Relaxed structures from a DFT study of these cases:
- an O vacancy with added N near the interface of orthorhombic Hf0.5Zr0.5O2(100) on amorphous Al2O3
- an O vacancy near the interface of orthorhombic Hf0.5Zr0.5O2(100) on amorphous Al2O3

They can include metastable forms and reference structures, such as a clean host or a free molecule. Learned potentials proposed many of the starting structures, and made any amorphous part.

A periodic cell (Al54Hf25NO180Zr25, net moment 1 μB), relaxed in HSE06:
285
Lattice="11.3069 0 0 0.0483 11.343 0 0 0 24.4208" pbc="T T T"
O 7.106 3.953 0.034
O 6.19 1.597 0.088
O 3.61 8.169 0.126
O 7.542 8.661 0.11
O 4.474 10.778 0.1
O 1.368 3.384 0.168
O 4.697 4.491 0.233
O 8.621 6.095 0.174
O 10.071 10.064 0.401
O 8.998 2.184 0.522
O 11.128 6.452 0.519
O 1.8 10.983 0.529
Zr 6.403 11.112 0.943
Zr 1.899 1.633 1.134
Zr 8.858 4.237 1.148
Zr 4.136 6.378 1.059
Zr 11.095 8.303 1.238
Hf 1.066 5.058 1.418
Hf 5.528 3.04 1.464
Hf 7.548 7.203 1.509
Hf 3.239 9.729 1.465
Hf 9.864 0.609 1.558
O 3.766 1.827 1.806
O 8.144 10.956 1.969
O 10.635 4.059 2.089
O 1.528 8.612 2.083
O 5.916 6.183 2.24
O 9.438 7.92 2.426
O 0.407 1.141 2.496
O 2.783 5.645 2.524
O 5.077 10.217 2.469
O 7.292 3.413 2.557
O 6.042 1.22 2.707
O 3.844 8.003 2.743
O 1.612 3.402 2.79
O 8.353 5.665 2.803
O 10.542 10.288 2.886
O 0.368 6.424 3.096
O 7.088 8.546 3.105
O 2.639 10.949 3.123
O 9.388 1.774 3.221
O 4.868 3.953 3.215
Zr 4.335 0.634 3.726
Zr 8.78 9.653 3.71
Zr 11.134 2.892 3.781
Zr 2.1 7.431 3.79
Zr 6.577 5.129 3.864
Hf 7.55 1.841 4.076
Hf 3.061 4.084 4.115
Hf 9.873 6.367 4.077
Hf 5.317 8.65 4.09
Hf 0.794 10.895 4.107
O 3.183 2.025 4.636
O 7.724 11.117 4.639
O 10.01 4.341 4.676
O 5.445 6.618 4.71
O 0.95 8.864 4.664
O 0.145 1.283 5.129
O 2.406 5.827 5.124
O 9.21 8.102 5.093
O 4.685 10.391 5.121
O 6.931 3.533 5.179
O 5.803 1.295 5.38
O 1.31 3.547 5.414
O 8.09 5.83 5.388
O 3.552 8.123 5.391
O 10.377 10.369 5.457
O 8.838 2.034 5.83
O 4.343 4.304 5.841
O 11.125 6.579 5.812
O 6.623 8.863 5.806
O 2.09 11.096 5.836
Zr 1.939 1.786 6.409
Zr 8.735 4.082 6.414
Zr 4.217 6.363 6.409
Zr 10.997 8.63 6.409
Zr 6.499 10.899 6.395
Hf 9.967 0.616 6.73
Hf 5.481 2.872 6.745
Hf 0.951 5.144 6.725
Hf 7.753 7.421 6.719
Hf 3.248 9.698 6.747
O 3.767 1.728 7.314
O 10.565 3.997 7.312
O 6.066 6.274 7.261
O 1.52 8.602 7.315
O 8.299 10.834 7.328
O 0.442 1.116 7.731
O 2.715 5.675 7.707
O 7.244 3.418 7.751
O 9.512 7.956 7.769
O 5.037 10.209 7.799
O 6.127 1.156 8.05
O 8.434 5.676 7.999
O 3.883 7.961 8.013
O 1.594 3.395 8.061
O 10.627 10.207 8.051
O 9.392 1.779 8.487
O 4.889 3.988 8.49
O 0.37 6.302 8.453
O 7.159 8.524 8.467
O 2.68 10.816 8.504
Zr 6.614 5.156 9.01
Zr 2.107 7.384 9.011
Zr 4.377 0.582 9.056
Zr 11.092 2.869 9.053
Zr 8.835 9.715 9.091
Hf 0.817 10.811 9.303
Hf 7.597 1.846 9.426
Hf 3.089 3.991 9.369
Hf 9.877 6.391 9.359
Hf 5.373 8.574 9.408
O 5.368 6.534 9.83
O 0.926 8.809 9.936
O 3.182 1.962 9.953
O 10.062 4.373 10.005
O 7.71 11.166 9.996
O 2.445 5.727 10.237
O 0.187 1.192 10.291
O 7.043 3.597 10.329
O 9.289 8.118 10.428
O 4.735 10.33 10.511
O 8.055 5.896 10.561
O 5.727 1.348 10.733
O 1.293 3.48 10.727
O 3.516 8.055 10.671
O 10.3 10.435 10.655
O 6.767 8.893 11.035
O 8.88 2.018 11.175
O 4.35 4.224 11.232
O 11.119 6.621 11.18
O 2.094 10.922 11.2
Zr 1.837 1.555 11.531
Zr 4.079 6.262 11.626
Zr 8.598 4.163 11.674
Zr 11.047 8.755 11.661
Zr 6.497 10.86 11.721
Hf 0.782 5.057 11.894
Hf 7.849 7.407 11.952
Hf 3.378 9.54 12.115
Hf 9.968 0.609 12.195
Hf 5.289 2.716 12.252
O 5.886 6.82 12.329
O 10.432 4.142 12.652
O 2.347 5.918 12.732
O 8.418 10.664 12.741
O 3.373 1.949 12.768
O 1.493 8.536 12.797
O 0.339 1.642 12.935
O 7.063 3.389 12.953
O 8.288 5.718 13.115
O 9.649 8.071 13.147
O 11.092 10.343 13.143
O 6.093 0.911 13.231
O 5.198 9.798 13.172
O 3.799 7.697 13.447
O 9.374 2.028 13.915
Al 10.926 3.001 13.946
O 1.34 3.861 13.908
Al 5.58 7.663 13.91
O 2.868 10.431 13.903
O 4.383 3.749 14.138
Al 2.094 7.151 14.052
N 7.487 8.077 14.114
Al 8.718 9.52 14.136
Al 2.848 2.88 14.185
Al 1.197 9.902 14.209
Al 7.878 2.817 14.39
O 0.324 6.374 14.452
Al 7.661 5.925 14.783
O 5.846 6.026 14.791
Al 10.199 7.36 14.774
Al 6.429 0.361 14.863
Al 4.254 9.945 14.971
Al 4.434 5.103 15.223
O 1.58 8.412 15.3
O 7.819 10.597 15.297
O 8.019 4.24 15.422
Al 0.956 4.963 15.41
O 2.739 5.778 15.363
O 10.078 9.06 15.428
O 6.978 1.861 15.515
O 5.356 8.541 15.455
O 2.346 2.116 15.58
O 10.776 3.906 15.575
O 0.798 10.97 15.655
O 9.053 6.525 15.83
O 5.087 11.313 15.803
Al 1.676 0.898 16.515
O 3.288 9.886 16.502
Al 9.33 4.102 16.622
Al 11.044 9.971 16.621
O 4.442 4.871 16.977
Al 6.183 8.166 16.978
Al 2.226 8.625 16.953
Al 8.242 10.333 16.991
Al 7.343 2.023 17.207
O 9.087 2.398 17.224
O 1.156 5.221 17.239
O 6.682 6.471 17.383
O 7.906 8.65 17.351
Al 2.914 5.64 17.5
O 9.847 10.944 17.456
Al 4.356 10.973 17.481
Al 8.59 6.889 17.722
O 7.349 0.332 17.79
O 0.503 1.411 17.751
O 3.087 7.36 17.779
O 0.737 9.158 17.831
O 2.788 0.576 17.855
O 6.451 3.231 17.948
Al 5.96 4.877 17.903
O 5.374 9.402 17.918
O 8.96 5.083 18.042
Al 10.134 1.283 18.122
O 10.347 7.136 18.317
Al 0.227 5.833 18.634
O 5.067 0.282 18.991
Al 1.654 1.056 19.184
O 3.095 5.324 19.316
Al 0.063 8.328 19.338
Al 6.891 0.093 19.491
O 1.226 6.983 19.517
Al 4.99 9.209 19.601
O 10.147 2.061 19.747
O 5.869 4.965 19.668
O 7.972 6.83 19.729
O 1.654 2.808 19.767
O 10.845 4.694 19.788
Al 3.059 7.229 19.775
O 3.216 9.189 19.834
O 4.982 7.474 19.874
Al 9.033 5.118 19.971
O 0.536 11.176 20.004
O 8.697 0.127 20.152
O 9.846 8.904 20.154
O 4.432 2.83 20.314
O 8.113 3.678 20.336
Al 3.024 3.86 20.258
Al 4.463 1.073 20.44
O 6.763 1.629 20.373
Al 0.046 3.145 20.406
Al 6.257 3.386 20.441
Al 6.307 6.473 20.36
O 6.384 10.003 20.365
O 2.782 0.525 20.509
Al 8.56 1.939 20.659
Al 10.234 10.598 20.679
Al 2.062 10.228 20.758
O 0.839 8.924 20.993
Al 8.907 7.702 21.15
O 9.315 5.992 21.565
O 3.044 7.154 21.822
O 2.478 4.275 21.945
O 5.003 0.296 21.976
O 7.742 8.719 22.044
O 0.172 2.722 22.12
O 6.426 6.264 22.092
Al 6.32 10.284 22.117
O 6.187 3.542 22.266
O 8.696 2.059 22.43
Al 0.265 8.11 22.427
O 2.789 10.082 22.426
O 10.298 10.55 22.433
O 0.461 6.351 22.456
O 5.298 8.886 22.581
Al 2.118 5.89 22.653
Al 3.596 8.539 22.816
Al 1.749 2.958 22.916
O 9.859 7.976 22.907
Al 3.636 0.135 23.105
Al 6.598 7.78 23.128
Al 10.052 5.993 23.298
O 2.705 1.586 23.39
Al 7.225 2.509 23.357
Al 10.153 2.457 23.441
Al 6.044 4.991 23.41
Al 8.842 9.573 23.42
O 7.411 10.854 23.418
O 10.03 4.217 23.784
Al 0.235 10.666 23.838
O 0.804 8.928 23.854
O 11.127 1.082 24.243
O 5.914 6.682 24.344
O 2.417 5.819 24.381

A periodic cell (Al54Hf25NO180Zr25, charge -1), relaxed in HSE06:
285
Lattice="11.3069 0 0 0.0483 11.343 0 0 0 24.4208" pbc="T T T"
O 7.119 3.96 0.018
O 6.2 1.607 0.079
O 3.621 8.176 0.123
O 7.551 8.668 0.108
O 4.484 10.787 0.098
O 1.374 3.394 0.156
O 4.709 4.499 0.229
O 8.631 6.102 0.168
O 10.084 10.068 0.4
O 9.021 2.191 0.526
O 11.139 6.459 0.513
O 1.814 10.99 0.522
Zr 6.416 11.122 0.943
Zr 1.913 1.645 1.127
Zr 8.87 4.24 1.143
Zr 4.148 6.386 1.059
Zr 11.11 8.307 1.239
Hf 1.077 5.065 1.415
Hf 5.54 3.047 1.46
Hf 7.562 7.208 1.507
Hf 3.254 9.736 1.464
Hf 9.88 0.613 1.557
O 3.779 1.835 1.793
O 8.157 10.964 1.962
O 10.65 4.065 2.081
O 1.545 8.617 2.078
O 5.931 6.186 2.235
O 9.452 7.923 2.42
O 0.424 1.144 2.486
O 7.308 3.416 2.546
O 2.798 5.649 2.519
O 5.095 10.22 2.462
O 6.054 1.226 2.7
O 3.861 8.007 2.738
O 1.629 3.406 2.78
O 8.368 5.668 2.795
O 10.558 10.29 2.883
O 0.384 6.43 3.086
O 7.106 8.549 3.101
O 2.658 10.952 3.118
O 9.405 1.776 3.216
O 4.883 3.958 3.207
Zr 4.354 0.633 3.729
Zr 8.799 9.653 3.714
Zr 11.153 2.892 3.779
Zr 2.119 7.432 3.792
Zr 6.594 5.13 3.863
Hf 7.567 1.84 4.076
Hf 3.078 4.086 4.114
Hf 9.89 6.366 4.075
Hf 5.337 8.648 4.092
Hf 0.813 10.894 4.107
O 3.202 2.026 4.625
O 7.742 11.118 4.632
O 10.026 4.341 4.663
O 5.462 6.617 4.705
O 0.967 8.862 4.657
O 0.163 1.282 5.115
O 2.424 5.827 5.118
O 9.228 8.101 5.087
O 4.705 10.39 5.113
O 6.948 3.532 5.169
O 5.822 1.293 5.375
O 1.33 3.545 5.404
O 8.107 5.829 5.377
O 3.573 8.121 5.386
O 10.396 10.364 5.452
O 8.854 2.029 5.821
O 4.362 4.302 5.833
O 11.144 6.576 5.8
O 6.643 8.861 5.8
O 2.113 11.093 5.826
Zr 1.959 1.784 6.408
Zr 8.754 4.082 6.414
Zr 4.236 6.362 6.417
Zr 11.016 8.625 6.414
Zr 6.517 10.898 6.401
Hf 9.98 0.611 6.73
Hf 5.498 2.871 6.749
Hf 0.967 5.142 6.727
Hf 7.771 7.417 6.721
Hf 3.268 9.693 6.751
O 3.787 1.721 7.306
O 10.589 3.981 7.291
O 6.087 6.266 7.255
O 1.539 8.598 7.304
O 8.316 10.829 7.323
O 0.461 1.108 7.708
O 7.266 3.413 7.738
O 2.735 5.671 7.699
O 9.531 7.952 7.764
O 5.058 10.204 7.792
O 6.146 1.149 8.044
O 8.461 5.67 7.979
O 3.9 7.955 8.008
O 10.645 10.201 8.047
O 1.619 3.388 8.052
O 0.384 6.297 8.435
O 9.412 1.768 8.477
O 4.909 3.977 8.485
O 7.179 8.512 8.46
O 2.701 10.813 8.493
Zr 11.12 2.858 9.047
Zr 6.651 5.147 9.018
Zr 2.125 7.372 9.016
Zr 4.4 0.569 9.062
Zr 8.86 9.697 9.105
Hf 0.841 10.8 9.3
Hf 7.622 1.817 9.431
Hf 3.116 3.976 9.38
Hf 9.888 6.386 9.373
Hf 5.403 8.55 9.425
O 5.383 6.515 9.82
O 0.949 8.804 9.919
O 3.205 1.946 9.953
O 10.09 4.356 9.983
O 7.716 11.138 9.994
O 2.456 5.713 10.234
O 0.23 1.189 10.256
O 7.061 3.569 10.31
O 9.316 8.114 10.428
O 8.081 5.869 10.539
O 4.751 10.314 10.508
O 5.744 1.326 10.727
O 1.322 3.465 10.72
O 3.536 8.042 10.665
O 10.309 10.445 10.655
O 6.774 8.863 11.039
O 11.162 6.608 11.144
O 8.897 1.976 11.166
O 4.361 4.206 11.224
O 2.114 10.908 11.191
Zr 1.839 1.535 11.535
Zr 4.111 6.256 11.638
Zr 8.625 4.141 11.652
Zr 11.063 8.757 11.663
Zr 6.503 10.828 11.729
Hf 0.817 5.055 11.874
Hf 7.874 7.39 12.043
Hf 3.397 9.517 12.126
Hf 9.954 0.577 12.243
Hf 5.295 2.696 12.243
O 5.891 6.774 12.337
O 10.481 4.123 12.617
O 2.374 5.895 12.745
O 3.378 1.94 12.763
O 1.514 8.525 12.795
O 8.418 10.614 12.772
O 0.337 1.636 12.931
O 7.061 3.363 12.926
O 8.349 5.618 13.077
O 9.767 8.045 13.126
O 11.144 10.36 13.114
O 6.09 0.897 13.226
O 5.201 9.803 13.182
O 3.814 7.702 13.418
O 9.368 2.048 13.915
Al 10.935 3.007 13.937
O 1.358 3.842 13.939
Al 5.618 7.712 13.944
O 2.869 10.437 13.905
Al 2.117 7.15 14.047
N 7.464 7.963 14.036
O 4.391 3.733 14.149
Al 2.863 2.857 14.193
Al 8.595 9.416 14.168
Al 1.205 9.901 14.202
Al 7.87 2.853 14.387
O 0.354 6.376 14.457
Al 7.667 6.018 14.703
O 5.843 6.031 14.801
Al 10.22 7.357 14.757
Al 6.412 0.371 14.863
Al 4.218 9.957 15.005
Al 4.451 5.1 15.218
O 1.602 8.418 15.297
O 7.769 10.579 15.307
O 7.984 4.282 15.404
Al 0.963 4.965 15.406
O 2.754 5.782 15.38
O 10.043 9.051 15.426
O 6.977 1.872 15.508
O 5.198 8.515 15.505
O 2.381 2.048 15.567
O 10.768 3.93 15.561
O 0.779 10.962 15.649
O 9.084 6.508 15.829
O 5.076 11.324 15.817
Al 1.697 0.855 16.522
O 3.225 9.969 16.534
Al 9.307 4.173 16.58
Al 11.01 9.973 16.604
O 4.447 4.873 16.98
Al 6.147 8.18 16.957
Al 2.216 8.652 16.954
Al 8.219 10.35 16.992
Al 7.347 2.052 17.197
O 9.087 2.445 17.198
O 1.156 5.231 17.238
O 7.884 8.664 17.341
O 6.667 6.5 17.401
O 9.829 10.969 17.44
Al 2.919 5.662 17.472
Al 4.353 11.007 17.498
O 0.509 1.402 17.741
Al 8.575 6.906 17.7
O 7.35 0.364 17.799
O 3.077 7.384 17.78
O 0.71 9.168 17.822
O 2.804 0.628 17.891
Al 5.968 4.894 17.894
O 5.364 9.432 17.918
O 6.448 3.239 17.972
O 8.928 5.102 18.04
Al 10.133 1.319 18.078
O 10.335 7.142 18.323
Al 0.227 5.846 18.627
O 5.069 0.298 19.01
Al 1.648 1.077 19.192
O 3.09 5.344 19.304
Al 0.053 8.339 19.331
Al 6.89 0.112 19.499
O 1.219 6.998 19.516
Al 4.987 9.23 19.598
O 10.14 2.068 19.724
O 5.866 4.984 19.663
O 7.967 6.851 19.737
O 1.645 2.829 19.763
O 10.836 4.705 19.774
Al 3.054 7.244 19.76
O 3.212 9.21 19.833
O 4.974 7.495 19.875
Al 9.025 5.139 19.956
O 0.537 11.192 20.014
O 8.687 0.136 20.175
Al 3.021 3.88 20.244
O 9.843 8.921 20.152
O 4.427 2.848 20.308
O 8.116 3.692 20.335
Al 4.455 1.092 20.449
O 6.763 1.646 20.383
Al 0.033 3.157 20.394
Al 6.258 3.401 20.418
Al 6.302 6.493 20.352
O 6.387 10.012 20.366
O 2.774 0.547 20.53
Al 8.56 1.952 20.654
Al 10.232 10.614 20.68
Al 2.058 10.243 20.76
O 0.837 8.936 20.99
Al 8.906 7.713 21.145
O 9.319 6.003 21.559
O 3.044 7.166 21.821
O 2.478 4.285 21.938
O 5.007 0.307 21.978
O 7.747 8.731 22.046
O 0.169 2.729 22.108
O 6.424 6.28 22.087
Al 6.326 10.295 22.116
O 6.181 3.56 22.252
O 8.697 2.073 22.427
Al 0.27 8.116 22.422
O 2.793 10.089 22.427
O 10.303 10.557 22.434
O 0.466 6.358 22.451
O 5.303 8.897 22.582
Al 2.123 5.898 22.651
Al 3.601 8.547 22.813
Al 1.749 2.964 22.903
O 9.865 7.984 22.904
Al 3.638 0.142 23.106
Al 6.604 7.792 23.126
Al 7.214 2.523 23.334
Al 10.056 6 23.291
O 2.71 1.597 23.384
Al 10.157 2.463 23.438
Al 6.051 5.003 23.403
Al 8.851 9.581 23.419
O 7.419 10.862 23.417
O 10.038 4.225 23.775
O 0.813 8.932 23.849
Al 0.246 10.671 23.835
O 11.139 1.087 24.233
O 5.925 6.691 24.342
O 2.429 5.827 24.377

A periodic cell (Al54Hf25O181Zr25), relaxed in r2SCAN:
285
Lattice="11.3069 0 0 0.0483 11.343 0 0 0 24.4208" pbc="T T T"
O 7.118 3.969 0.032
O 6.203 1.604 0.081
O 3.622 8.194 0.11
O 7.522 8.71 0.117
O 4.492 10.786 0.092
O 1.392 3.418 0.158
O 4.699 4.491 0.218
O 8.627 6.131 0.154
O 10.085 10.093 0.378
O 8.997 2.186 0.499
O 11.135 6.462 0.512
O 1.82 10.995 0.522
Zr 6.431 11.106 0.937
Zr 1.917 1.66 1.133
Zr 8.872 4.261 1.143
Zr 4.147 6.398 1.051
Zr 11.107 8.333 1.228
Hf 1.081 5.078 1.414
Hf 9.882 0.627 1.545
Hf 5.548 3.051 1.454
Hf 7.554 7.224 1.502
Hf 3.259 9.743 1.459
O 3.795 1.829 1.796
O 8.176 10.957 1.963
O 10.659 4.047 2.067
O 1.557 8.603 2.062
O 5.938 6.17 2.223
O 9.45 7.929 2.414
O 0.423 1.144 2.493
O 2.804 5.646 2.524
O 5.099 10.219 2.466
O 7.318 3.417 2.554
O 6.074 1.224 2.696
O 3.875 8.006 2.729
O 1.641 3.403 2.778
O 8.379 5.679 2.791
O 10.586 10.277 2.856
O 0.383 6.411 3.098
O 7.103 8.545 3.107
O 2.654 10.945 3.122
O 9.402 1.767 3.218
O 4.884 3.942 3.216
Zr 4.361 0.649 3.722
Zr 8.813 9.667 3.708
Zr 11.156 2.9 3.781
Zr 2.124 7.438 3.788
Zr 6.599 5.137 3.864
Hf 7.566 1.851 4.072
Hf 3.08 4.093 4.112
Hf 9.89 6.378 4.072
Hf 5.336 8.664 4.087
Hf 0.814 10.905 4.098
O 3.18 2.027 4.622
O 0.951 8.867 4.644
O 7.722 11.124 4.622
O 10.009 4.345 4.658
O 5.447 6.622 4.694
O 0.155 1.286 5.133
O 2.421 5.831 5.13
O 9.224 8.103 5.09
O 4.696 10.399 5.123
O 6.947 3.538 5.189
O 5.809 1.312 5.37
O 1.318 3.559 5.407
O 8.102 5.841 5.381
O 3.563 8.136 5.381
O 10.371 10.379 5.432
O 8.848 2.026 5.832
O 4.354 4.295 5.841
O 11.136 6.57 5.813
O 6.632 8.857 5.806
O 2.095 11.086 5.838
Zr 1.961 1.794 6.411
Zr 8.758 4.093 6.418
Zr 4.237 6.373 6.412
Zr 11.018 8.639 6.405
Zr 6.518 10.912 6.393
Hf 9.99 0.621 6.727
Hf 5.507 2.882 6.748
Hf 0.975 5.151 6.728
Hf 7.776 7.429 6.714
Hf 3.271 9.704 6.745
O 3.799 1.715 7.297
O 10.595 3.986 7.302
O 6.094 6.259 7.251
O 1.55 8.584 7.293
O 8.329 10.822 7.309
O 0.466 1.113 7.745
O 2.745 5.662 7.72
O 7.274 3.415 7.775
O 9.535 7.955 7.767
O 5.063 10.205 7.806
O 6.162 1.158 8.038
O 8.466 5.677 7.995
O 3.916 7.961 8.006
O 10.662 10.207 8.035
O 1.625 3.393 8.059
O 9.412 1.769 8.49
O 4.908 3.981 8.494
O 0.388 6.293 8.457
O 7.175 8.512 8.458
O 2.697 10.81 8.505
Zr 6.636 5.169 9.023
Zr 2.135 7.391 9.018
Zr 4.403 0.588 9.054
Zr 11.12 2.87 9.062
Zr 8.855 9.72 9.089
Hf 0.835 10.828 9.303
Hf 7.616 1.866 9.424
Hf 3.109 4.015 9.371
Hf 9.897 6.401 9.358
Hf 5.397 8.588 9.411
O 5.377 6.545 9.83
O 3.2 1.974 9.939
O 0.942 8.817 9.917
O 10.072 4.374 9.999
O 7.722 11.185 9.972
O 0.2 1.196 10.322
O 2.449 5.736 10.255
O 7.015 3.595 10.372
O 9.316 8.121 10.424
O 4.753 10.338 10.52
O 8.071 5.9 10.556
O 10.313 10.446 10.637
O 5.746 1.358 10.72
O 1.316 3.485 10.732
O 3.533 8.072 10.674
O 6.803 8.905 11.01
O 8.897 2.03 11.174
O 4.368 4.241 11.227
O 11.133 6.615 11.19
O 2.118 10.92 11.199
Zr 1.892 1.561 11.546
Zr 8.636 4.178 11.669
Zr 4.115 6.284 11.65
Zr 11.077 8.768 11.657
Zr 6.532 10.876 11.711
Hf 0.816 5.064 11.902
Hf 7.898 7.435 11.972
Hf 3.406 9.552 12.122
Hf 10.023 0.627 12.178
Hf 5.352 2.754 12.217
O 5.923 6.855 12.345
O 10.466 4.13 12.667
O 2.364 5.941 12.747
O 8.458 10.694 12.711
O 3.441 1.984 12.77
O 1.521 8.549 12.799
O 0.4 1.648 12.952
O 7.107 3.412 12.985
O 8.338 5.73 13.116
O 9.693 8.102 13.142
O 11.128 10.372 13.123
O 6.128 0.937 13.221
O 5.218 9.811 13.195
O 3.829 7.722 13.446
O 7.401 8.281 13.839
O 9.431 1.986 13.92
O 1.38 3.885 13.918
Al 5.642 7.821 13.898
O 2.88 10.467 13.904
Al 10.976 2.988 13.961
O 4.426 3.83 14.128
Al 2.12 7.18 14.06
Al 8.691 9.529 14.089
Al 2.91 2.921 14.19
Al 1.211 9.938 14.202
Al 7.925 2.747 14.378
O 0.324 6.386 14.476
Al 7.697 5.762 14.762
O 5.945 6.106 14.798
Al 10.196 7.375 14.753
Al 6.413 0.353 14.851
Al 4.227 9.971 15.012
Al 4.49 5.196 15.201
O 1.591 8.446 15.298
O 7.797 10.577 15.271
O 8.103 4.161 15.433
Al 0.978 4.976 15.411
O 2.771 5.838 15.364
O 10.049 9.075 15.413
O 6.994 1.84 15.511
O 5.283 8.546 15.497
O 2.371 2.123 15.561
O 10.817 3.882 15.599
O 0.784 11.002 15.642
O 8.934 6.625 15.747
O 5.026 0.001 15.811
Al 1.671 0.924 16.512
O 3.248 9.958 16.529
Al 11.029 9.987 16.597
Al 9.383 4.006 16.671
O 4.458 4.901 16.953
Al 6.128 8.166 17.004
Al 2.223 8.66 16.957
Al 8.223 10.323 16.968
Al 7.33 2.007 17.206
O 1.177 5.245 17.229
O 9.082 2.344 17.282
O 7.866 8.649 17.336
O 6.657 6.475 17.427
Al 2.935 5.679 17.475
O 9.826 10.923 17.453
Al 4.349 11.021 17.497
O 0.48 1.417 17.748
Al 8.566 6.904 17.681
O 7.307 0.312 17.76
O 3.105 7.4 17.773
O 0.732 9.195 17.821
O 2.798 0.655 17.862
O 6.449 3.233 17.936
Al 5.948 4.877 17.913
O 5.352 9.44 17.926
O 8.99 5.097 17.999
Al 10.124 1.224 18.203
O 10.342 7.172 18.257
Al 0.225 5.87 18.601
O 5.064 0.308 19.013
Al 1.649 1.109 19.176
O 3.115 5.365 19.299
Al 0.051 8.358 19.309
Al 6.899 0.118 19.474
O 1.223 7.019 19.492
Al 5 9.248 19.612
O 1.671 2.864 19.745
O 5.858 4.971 19.676
O 7.987 6.834 19.719
O 10.187 2.121 19.772
O 10.853 4.75 19.78
Al 3.065 7.261 19.762
O 3.221 9.226 19.836
O 4.994 7.507 19.869
O 8.758 0.18 20.045
Al 9.041 5.153 19.961
O 0.529 11.209 19.976
O 9.834 8.923 20.137
Al 3.05 3.901 20.241
O 4.445 2.852 20.312
O 8.12 3.714 20.316
Al 6.311 6.488 20.344
Al 4.444 1.1 20.448
O 6.8 1.645 20.367
Al 0.075 3.212 20.411
Al 6.269 3.397 20.447
O 6.423 10.025 20.358
O 2.762 0.569 20.517
Al 8.591 1.985 20.64
Al 2.057 10.264 20.748
Al 10.247 10.615 20.662
O 0.83 8.96 20.974
Al 8.911 7.719 21.145
O 9.319 6.01 21.568
O 3.043 7.189 21.804
O 2.514 4.31 21.935
O 5.008 0.316 21.967
O 7.748 8.728 22.045
O 0.209 2.766 22.119
O 6.423 6.278 22.08
Al 6.33 10.314 22.107
O 6.211 3.541 22.266
O 8.728 2.078 22.409
O 0.47 6.365 22.438
Al 0.28 8.125 22.409
O 2.787 10.116 22.418
O 10.301 10.589 22.414
Al 2.132 5.916 22.642
O 5.3 8.913 22.559
Al 3.596 8.57 22.803
Al 1.789 2.992 22.91
O 9.875 8.005 22.9
Al 3.648 0.156 23.108
Al 6.594 7.8 23.117
Al 10.063 6.013 23.292
O 2.735 1.616 23.386
Al 7.262 2.509 23.365
Al 10.181 2.477 23.424
Al 6.052 4.997 23.398
Al 8.855 9.602 23.408
O 7.442 10.892 23.383
O 10.04 4.236 23.77
O 0.825 8.949 23.831
Al 0.258 10.692 23.819
O 11.156 1.11 24.231
O 5.924 6.699 24.334
O 2.422 5.849 24.372
